When cubic Ti3PbO (Pm-3m) is calculated with optB88-vdW (remark: doubtful: it includes the strain energy of another functional's geometry), the formation energy from the elements is -1.1 eV atom⁻¹. We ran rVV10 on monoclinic C6H8Cl2N2Pd (P2/c) (biaxially strained by +1% in the (010) plane) and found that its directionally averaged hole effective mass (harmonic mean) is 1.177 m_0, its energy relative to the unstrained structure is 0.279 meV atom⁻¹ and its average in-plane stress (σxx + σyy)/2 (tensile > 0) is 0.368 GPa. We ran PET-OMAD-S (machine-learned potential) on HgTlAsSe (R3m) and found that its formation energy from the elements is 0.0 eV atom⁻¹. When rhombohedral Nb2VN3 (R32) (+2.4% strain applied along the [1-100] axis) is calculated with DFT (PBEsol), the electronic DOS in a window of about ±0.2 eV centered on the Fermi energy is 0.141 states/eV per atom, the energy relative to the unstrained structure is 8.155 meV atom⁻¹ and the uniaxial stress (+ tensile, − compressive) is 11.13 GPa. Measurements on VS (P63/mmc) find a formation enthalpy of -188 kJ/mol (B8, 298 K). We ran vdW-DF2 on NiAs-type VS (P63/mmc) and found that its formation energy from the elements is -0.8 eV atom⁻¹. We ran HSE06 hybrid DFT on TiPtTe4 (P2/m) (at 1.5 GPa) and found that its calculated bandgap is 0.0 eV. We ran DFT (PBEsol) on tetragonal MgCu2TiTe4 (I-42m) and found that its single-crystal elastic constant C33 is 66.66 GPa, its single-crystal elastic constant C44 is 11.25 GPa, its Voigt-Reuss-Hill Poisson ratio ν_VRH is 0.400, its aggregate compressional wave velocity VP is 3.589 km/s, its transverse wave speed cT in a polycrystalline solid is 1.464 km/s and its Debye temperature from elastic constants is 162.5 K. We ran rev-vdW-DF2 on monoclinic MoPt3S8 (C2/m) and found that its electronic DOS in a window of about ±0.4 eV centered on the Fermi energy is 0.339 states/eV per atom. When URuSb2 (P4/nmm) is calculated with HSE06 hybrid DFT (remark: doubtful), the formation energy from the elements is -0.7 eV atom⁻¹. When rhombohedral Pb4CdS3Se2 (R3m) (under biaxial strain of +1.5% in the (11-20) plane, other dimensions fixed) is calculated with HSE06 hybrid DFT, the calculated smallest valence-to-conduction band gap at the same k-point is 1.252 eV, the energy relative to the unstrained structure is 3.286 meV atom⁻¹ and the average in-plane stress (σxx + σyy)/2 (tensile > 0) is 1.031 GPa. We ran DFT (PBEsol) on tetragonal Y2Hf3NbRh6 (I4mm) and found that its electronic DOS in a window of about ±0.4 eV centered on the Fermi energy is 0.854 states/eV per atom. When TiNi3 (I4/mmm) is calculated with DFT (PBEsol), the crystallographic density Dx is 8.214 g/cc, the avg. NN distance rNN is 2.509 Å, the a-axis length is 3.548 Å, the cell parameter along the c axis is 7.193 Å and the average nearest-neighbor distance at the 12-coordinate Ti site is 2.520 Å.